WMo3S8 (space group P-6m2), neutral V(Mo) (site 2 of 2), 48-atom supercell | r2SCAN+D3(BJ) | average outward movement of the atoms coordinating the defect site 0.002 Å | maximum host-atom displacement 0.044 Å
Cd2SSe (space group Cm), neutral S(Se) (site 2 of 2), 32-atom supercell | DFT-HSE06 | average outward movement of the atoms coordinating the defect site -0.077 Å | maximum host-atom displacement 0.100 Å
L12 Ni3Ge, Ag(Ge), 1 in every 8 substituted | MACE-MPA-0 (machine-learned potential) | energy of substitution 2.01 eV
Nb5Mo4 (space group I4/mmm), (110) face, 20.4 Å slab | HSEsol | WF 4.68 eV